rev-vdW-DF2 run on monoclinic ZrSnS2Se2 (Pm), atomically thin sheet, 1-layer (remark: doubtful) finished: electron work function = 6.2 eV
LDA run on Tc, film with its surfaces parallel to the (0001) planes, about 9 Å thick, with rhenium in place of the outermost technetium finished: electron work function = 5.3 eV